Simulation summary

* nickel silicide (Ni₅Si₃) (No. 15): r²SCAN formation enthalpy -0.48 eV/atom
* LiMn₂(PO₄)₂·2H₂O (No. 1): r2SCAN+U formation enthalpy -2.02 eV/atom
* Ag6BiO8(CO3) (R3m): r2SCAN+rVV10 formation enthalpy -0.42 eV/atom
* HfZnGaAl intermetallic (No. 47): r²SCAN formation enthalpy -0.43 eV/atom
* Zr5Cd2B8Bi (P3m1): r²SCAN formation enthalpy -0.80 eV/atom
* K₃Er₂(PO₄)₃ (No. 15): r²SCAN formation enthalpy -2.96 eV/atom
* uranium hafnium carbide (UHf₃C₄) (No. 166): r²SCAN formation enthalpy -0.87 eV/atom
* Ni5Si (Cmmm): r²SCAN formation enthalpy -0.26 eV/atom
* Zr15Zn2AlSb2 (R-3m): r2SCAN+rVV10 formation enthalpy -0.31 eV/atom
* AgCuCdGaS4 (I-4): r²SCAN formation enthalpy -0.53 eV/atom
* ordered Ge₀.₁₂₅Si₀.₈₇₅ (No. 121): r²SCAN formation enthalpy 0.00 eV/atom
* GeTa₂O₆ (No. 15): GGA-PBEsol formation enthalpy -2.52 eV/atom